Ta3VC4 [No. 47] by DFT (r2SCAN) -> volume 10.7 Å³/atom
Mo3TlTe3 [P63/m], -1.6% uniaxial strain along [0001] by DFT (PBEsol) -> theoretical band gap 0.00 eV
Ge2Ga2O5 [P-3m1] by DFT-LDA -> formation energy -1.39 eV/atom
indium monotelluride, two-dimensional (2D) nanosheet, using the InSe cell parameters by DFT (PBE) -> lowest optical phonon at the zone centre (negative if imaginary) 29.59 cm⁻¹
silver indium sulfide [No. 166], using the AgBiS2 cell parameters by DFT (PBE) -> mean distance to the nearest neighbour 2.794 Å, mean distance from the In site to its 6 nearest neighbours 2.761 Å
Fe5B2Sn [No. 140] by PET-OMat-S (machine-learned potential) -> shear modulus (Hill average) 74.03 GPa, Young's modulus (Hill average) 190.9 GPa, elastic constant C11 258.2 GPa, elastic constant C12 101.6 GPa, elastic constant C13 124.4 GPa, elastic constant C33 167.8 GPa
HfZr3O8 [P-4m2], -0.8% biaxial strain in the (001) plane by PET-OMAD-S (machine-learned potential) -> volume 10.9 Å³/atom
WTi2VO8 [No. 47], [100] axis strained uniaxially by -1.5% by SCAN -> density of states within about 0.4 eV of the Fermi level 0.364 states/eV per atom, spin polarisation near the Fermi level 60.28 %, largest spin moment on one atom 1.360 μB